Calculated properties

Compound; Space group; System; Theory; Volume [Å³/atom]
Mg2HfO4; C2/m; -1.5% (100) biaxial strain; DFT-PBEsol; 12.6
SrCuNiP2; I-4m2; -; optB88-vdW; 16.3
Ca2IrH5; I4mm; -; N12-SX; 11.7
Ta3NbW2; P4/mmm; -; DFT-HSE06; 17.2